Computed values

| Formula | Symmetry | System | expt. | Theory | Result |
|---|---|---|---|---|---|
| TiCu | R-3m, rhombohedral | - | TiCu (amorphous): density = 6.25 g/cm³ | DFT (PBE) | unit-cell edge length a 2.712 Å; length of lattice vector c 13.71 Å; D_calc 6.352 g/cc; mean nearest-neighbor separation 2.712 Å |
| PdSbI | Pca21 | -3% biaxial strain in the (001) plane | - | PBE+D3(BJ) | atomic volume 24.6 A^3/atom |